Calculated properties

- rhombohedral Tb₂PdAl₃ (space group R-3m): DFT-PBE (remark: 4f levels left out) computed electronic band gap 0.00 eV
- α-tin monoxide (space group P4/nmm): optB86b-vdW computed electronic band gap 0.16 eV [lab value: band gap 0.7 eV]
- tetragonal Li₃CuS₂ (space group P-4m2): DFT-HSE06 computed electronic band gap 3.33 eV
- hexagonal K₂Na₄(O₂)₃ (space group P-6m2): DFT-HSE06 computed electronic band gap 3.49 eV
- La2BrCl2 (space group C2/m): HSEsol computed electronic band gap 0.70 eV
- TlInSeS (space group P63mc): r2SCAN+rVV10 computed electronic band gap 0.33 eV
- CsBiSe2 (space group R-3m): DFT-HSE06 computed electronic band gap 1.61 eV
- monoclinic Zn(IO₃)(OH) (space group Cc): DFT-HSE06 computed electronic band gap 4.99 eV